Formula, System, Method, Remark, Electronic reaction energy [eV], Reaction free energy with each gas at 1 bar (200 °C) [eV], Reaction free energy with each gas at 1 bar (300 °C) [eV], Reaction free energy with each gas at 1 bar (400 °C) [eV]
reaction TiI4(g) + 5 SiH4(g) → TiSi2(s) + 3 SiH3I(g) + 11/2 H2(g) + 1/2 I2(g), -, rev-vdW-DF2, "this method missed its lab check, putting depositions too far uphill", 0.46, -1.24, -1.56, -1.90
reaction Al(CH3)3(g) + RuO4(g) → RuAl(s) + 3 CO(g) + 9/2 H2(g) + 1/2 O2(g), -, RPBE//rev-vdW-DF2, "this method missed its lab check, putting depositions too far uphill", 1.16, -3.22, -3.95, -4.69
the reaction Co(Me-amd)2(g) + 4 Zn(C2H5)2(g) → Co(s) + 4 Zn(g) + 10 C2H4(g) + 4 HCN(g) + 7 H2(g), "Me-amd: N,N'-dimethylacetamidinate", r2SCAN+rVV10//rev-vdW-DF2, "this method missed its lab check, putting depositions too far uphill", 18.48, 3.77, 1.16, -1.44
reaction ScCp3(g) + SiHCl3(g) + 5/2 H2(g) → ScSi(s) + 3 CpH(g) + 3 HCl(g), -, r2SCAN+rVV10//rev-vdW-DF2, "this method missed its lab check, putting depositions too far uphill", 4.22, 2.99, 2.71, 2.45
the reaction Ta(N(CH3)2)5(g) + (CH3)3CNH2(g) → TaN(s) + CH3C(CH2)CH3(g) + 5/2 C2H2(g) + 5 HCN(g) + 23/2 H2(g), -, RPBE//rev-vdW-DF2, "this method missed its lab check, putting depositions too far uphill", 15.10, 0.00, -2.51, -5.04
reaction Ni(s) + N2O(g) → NiO(s) + N2(g), -, rev-vdW-DF2, not checked against measurements, -1.77, -1.77, -1.76, -1.76
reaction Cu(P(CH3)3)Cp(g) + 1/2 HCOOH(g) → Cu(s) + CpH(g) + P(CH3)3(g) + 1/2 CO2(g), -, optB88-vdW//rev-vdW-DF2, "this method missed its lab check, putting depositions too far uphill", -0.40, -1.06, -1.18, -1.30
reaction Rh(MeCp)(chd)(g) + 3 N2H4(g) → Rh(s) + C6H6(g) + 6 HCN(g) + 15/2 H2(g), "chd: 1,3-cyclohexadiene", RPBE//rev-vdW-DF2, "this method missed its lab check, putting depositions too far uphill", 5.57, -3.48, -4.95, -6.43
reaction Ru(cymene)(chd)(g) + O2(g) → Ru(s) + cyclo[C(C(CH2)(CH3))CHCHC(CH3)CHCH](g) + C6H6(g) + 2 H2O(g), "chd: 1,3-cyclohexadiene, cymene: p-cymene", rev-vdW-DF2, "this method missed its lab check, putting depositions too far uphill", -4.41, -6.13, -6.47, -6.81
reaction Ni(acac)2(g) + 3 O2(g) → Ni(s) + 10 CO(g) + 7 H2(g), acac: acetylacetonate, RPBE//rev-vdW-DF2, "this method missed its lab check, putting depositions too far uphill", 0.17, -10.67, -12.53, -14.39
HfSi2(s) formation via HfI4(g) + 4 SiH4(g) → HfSi2(s) + 2 SiI2(g) + 8 H2(g), -, RPBE//rev-vdW-DF2, "this method missed its lab check, putting depositions too far uphill", 3.32, 0.26, -0.31, -0.90
the reaction Ni(tmeda)Cl2(g) + 6 SiH3Cl(g) → NiSi2(s) + tmeda(g) + 4 SiH2Cl2(g) + 5 H2(g), tmeda: tetramethylethylenediamine, rev-vdW-DF2, "this method missed its lab check, putting depositions too far uphill", -2.62, -4.47, -4.80, -5.14